1. NaLi2N9 [C2/m, no. 12]: PET-OMAD-S (machine-learned potential) polycrystalline transverse sound velocity 2.611 km/s, Debye temperature from elastic wave velocities 381.3 K